Calculated properties

When Sb substituting for Bi in Cu4Sn3Bi (space group Pmm2) (1/4 substitution) is calculated with r2SCAN+SOC (remark: doubtful: it includes the strain energy of another functional's geometry), the substitution energy E_sub is -0.42 eV.
When Cd substituting for Ge in Hf4Co7Ge6 (space group Im-3m) (1/12 substitution) is calculated with MS-B86bl (remark: doubtful: it includes the strain energy of another functional's geometry), the substitution energy E_sub is 1.99 eV.
We ran r2SCAN+D3(BJ)-ATM on Be substituting for Mg (site 1 of 2) in MgBiO3 (space group R3) (1/8 substitution) and found that its substitution energy E_sub is 2.15 eV.
When Co substituting for Bi (next to 6 Te) in sulphotsumoite (Bi3Te2S) (1/18 substitution) is calculated with mBEEF (remark: doubtful: it includes the strain energy of another functional's geometry), the substitution energy E_sub is 0.90 eV.
When Cl substituting for C (site 2 of 5) in SiC (space group P3m1) (1/20 substitution) is calculated with LDA (remark: doubtful: it includes the strain energy of another functional's geometry), the substitution energy E_sub is 3.75 eV.
We ran HSE06 on Hg substituting for Al (6-fold site) in Pt2Al3 (space group P-3m1) (1/18 substitution) and found that its substitution energy E_sub is 2.42 eV.
When Sn substituting for P in Zn2PN3 (space group Cmc21) (1 in 6) is calculated with PET-OMat-S (machine-learned potential), the substitution energy E_sub is 3.87 eV.
We ran PET-OMat-S (machine-learned potential) on Zn substituting for Hg in stannite-type Cu2HgSiTe4 (1/5 substitution) and found that its substitution energy E_sub is -0.51 eV.
When Ag substituting for Hg in HgZn2Te3 (space group C2) (1 in 4) is calculated with PBEsol, the substitution energy E_sub is 0.44 eV.
We ran N12 on Tl substituting for Hg (site 1 of 3) in CdHg6SeTe6 (space group Imm2) (1/12 substitution) (remark: doubtful: it includes the strain energy of another functional's geometry) and found that its substitution energy E_sub is 0.45 eV.
When In substituting for Al in Au7Al3 (space group P63mc) (1/12 substitution) is calculated with LDA (remark: doubtful: it includes the strain energy of another functional's geometry), the substitution energy E_sub is 0.64 eV.
When Se substituting for O (next to 4 Y) in Y6MoO12 (space group R-3) (1/36 substitution) is calculated with PBEsol (remark: doubtful: the cell isn't fully relaxed), the substitution energy E_sub is 5.83 eV.
We ran HSE06 on Fe substituting for Nb in Cr3Si-type Nb3Al (1/24 substitution) and found that its substitution energy E_sub is 1.73 eV.
We ran HSE06 on As substituting for Ni in CuAl2-type Ta2Ni (space group I4/mcm) (1/8 substitution) (remark: doubtful: it includes the strain energy of another functional's geometry) and found that its substitution energy E_sub is -1.56 eV.
When Pd substituting for Si in Cr3Si (space group Pm-3n) (1 in 8) is calculated with r2SCAN+rVV10, the substitution energy E_sub is 2.55 eV.
We ran PBEsol on Au substituting for Mg in MgHfN2 (space group I41/amd) (1 in 8) and found that its substitution energy E_sub is 5.22 eV.
When Pt substituting for Si in B20 RuSi (1/16 substitution) is calculated with HSE06 (remark: doubtful: it includes the strain energy of another functional's geometry), the substitution energy E_sub is 3.75 eV.
We ran HSE06 on Ta substituting for W (12-fold site) in W (space group Pm-3n) (1 in 32) (remark: doubtful: it includes the strain energy of another functional's geometry) and found that its substitution energy E_sub is 0.16 eV.
We ran r²SCAN on In substituting for Zn in a sheet of SnZnS2 (1/8 substitution) and found that its substitution energy E_sub is 1.02 eV.
When Pd substituting for Al in D019 Ti3Al (1/6 substitution) is calculated with vdW-DF3-opt2, the substitution energy E_sub is 0.43 eV.
We ran LDA on Ir substituting for Rh in a sheet of RhSbS3 (1/8 substitution) (remark: doubtful: it includes the strain energy of another functional's geometry) and found that its substitution energy E_sub is 0.47 eV.
When Cd substituting for Mn in Sr3MnN3 (space group Cmcm) (1/4 substitution) is calculated with SevenNet-l3i5 (machine-learned potential), the substitution energy E_sub is 1.93 eV.
When Hg substituting for Ga (site 1 of 3) in InGa3Te3Se (space group P3m1) (1 in 12) is calculated with LDA (remark: doubtful: it includes the strain energy of another functional's geometry), the substitution energy E_sub is 0.80 eV.
We ran r²SCAN on K substituting for La (next to 2 S, 1 Sn and 3 Te) in ordered La3SnTe1.5S0.5 (space group P-1) (1/18 substitution) and found that its substitution energy E_sub is 1.02 eV.
When Zn substituting for Si in TiSi2 (space group P3212) (1 in 18) is calculated with r2SCAN+SOC (remark: doubtful: it includes the strain energy of another functional's geometry), the substitution energy E_sub is 1.33 eV.
We ran LDA on Nb substituting for Ti in BaTiS4 (space group C2/c) (1/8 substitution) (remark: doubtful: it includes the strain energy of another functional's geometry) and found that its substitution energy E_sub is 1.52 eV.
We ran SevenNet-l3i5 (machine-learned potential) on Mg substituting for Sn in Mn3GeSn2 (space group P6/mmm) (1/12 substitution) and found that its substitution energy E_sub is -0.21 eV.
We ran HSE06 on As substituting for Si in A15 Nb3Si (1/8 substitution) and found that its substitution energy E_sub is -0.25 eV.
We ran PBEsol on substitutional vanadium in Al (space group I4/mmm) (1/36 substitution) and found that its substitution energy E_sub is -0.47 eV.
We ran LDA on Ga substituting for Al (4-fold site) in PdAl4Si (space group R-3m) (1/16 substitution) (remark: doubtful: it includes the strain energy of another functional's geometry) and found that its substitution energy E_sub is 0.11 eV.
We ran LDA on Fe substituting for Ni in Ti4NiC2 (space group Cmcm) (1/6 substitution) (remark: doubtful: it includes the strain energy of another functional's geometry) and found that its substitution energy E_sub is 0.52 eV.
We ran MACE-MPA-0 (machine-learned potential) on Cd substituting for Ag (site 3 of 3) in ZrAg5 (space group P4/mmm) (1/20 substitution) and found that its substitution energy E_sub is -0.14 eV.